Computed values

r2SCAN predicts that the (010) surface of Ga5PAs2Sb2 (space group Cm) (4.1 Å film) has a calculated band gap of 1.7 eV.

HSE06 predicts that the point defect V(Sr)^{0} in NbCrSr2O6 (space group C2/m, #12) (30-atom cell, μi = μi(pure element)) (remark: not the ground state; doubtful: it includes the strain energy of another functional's geometry) has a formation energy of 8.6 eV.

r2SCAN predicts that the (010) facet of MoLaO4 (space group C2/c, #15) (t_film = 17.2 Å) has a surface energy of 0.8 J/m².

r2SCAN gives the (001) facet of Zn5Cu6Ge (space group P2/m, #10) (t_film = 19.1 Å) a work function of 4.8 eV.

PBEsol predicts that the (100) facet of GaIn2Te3 (space group I4/mmm, #139) (t_film = 4.3 Å) has a density of states within about 0.2 eV of the Fermi level of 0.420 states/eV per atom.

WC predicts that the (110) surface of CaBi (space group P4/mmm) (7.9 Å film) (remark: doubtful) has a density of states within about 0.2 eV of the Fermi level of 0.889 states/eV per atom.

r2SCAN+D3(BJ) gives SnRh6Mg5 (space group Cmmm, #65) a volume of 15 Å³ per atom.

SOGGA gives the point defect V(Pd)^{0} in SnPd2Ca (space group P63/mmc, #194) (32-atom cell, μi = μi(pure element)) (remark: doubtful: it includes the strain energy of another functional's geometry) a formation energy of 1.2 eV.

r2SCAN+D3(BJ) gives a two-dimensional structure of AlNi5Se2 (space group I4/mmm, #139) (layer count 2) a work function of 4.9 eV.

r2SCAN predicts that the (001) facet of InAg8Au2 (space group C2/m, #12) (t_film = 12.5 Å) has a surface energy of 1.1 J/m².

r2SCAN predicts that the point defect O(N) (5-fold site) in MnCa3N3 (space group Cmcm, #63) (site fraction 1/12) has a substitution energy of -3.0 eV.

r2SCAN+SOC gives PtCuAl (space group F-43m) a density of states within about 0.2 eV of the Fermi level of 0.339 states/eV per atom and a mean Fermi velocity of 8.743 10⁵ m/s.

PBEsol predicts that the point defect Cd(Li) in LiNaPo (space group P4/nmm, #129) (site fraction 1/8) has a substitution energy of 1.9 eV.

r2SCAN+rVV10 gives the point defect Cd(In) (4-fold site) in a sheet of In2ZnS4 (site fraction 1/8) (remark: doubtful) a work function of 5.8 eV.

SevenNet-0 (machine-learned potential) predicts that the (100) facet of GaAgMg2S4 (space group I-42m, #121) (t_film = 5.7 Å) has a surface energy of 0.8 J/m².

HSE03 predicts that a two-dimensional structure of MoFeO4Cl (space group P4/nmm, #129) (1 monolayer) (remark: not the ground state) has an ionization potential of 9.0 eV.